First-principles data

- CsSc4GeN3 in Cmcm, orthorhombic: r2SCAN meta-GGA compression modulus 42 GPa
- KSc(CO3)2 in R-3c, rhombohedral, (10-14)-oriented surface: r2SCAN meta-GGA γ_surf 0.48 J/m2
- K5SnO3 in C2/m, monoclinic: r²SCAN+rVV10 rigidity modulus 5 GPa, modulus of elasticity in tension 13 GPa
- GdAg9Au17 in Imm2: r2SCAN meta-GGA volume 17.8 Å³ per atom
- Cu2HgSiSeS3 in Cm, monoclinic: DD-r²SCANH with spin-orbit coupling calculated band-gap energy 1.29 eV
- Ta12C11Sb in P-3m1, trigonal: r2SCAN meta-GGA heat of formation -0.63 eV atom⁻¹
- MnNi2Pt3 in P4/mmm: r2SCAN meta-GGA (remark: the magnetic order is undecided) maximum magnetic moment on an individual atom 3.94 μ_B, μ_0M 0.18 T, abs((N_↑ − N_↓)/(N_↑ + N_↓)) at E_F 17 %, E(lowest non-FM order) − E(FM) -1 meV per magnetic atom
- HfNiB2 in Cmcm, (101) surface, no spin: r2SCAN meta-GGA γ_surf 2.96 J/m2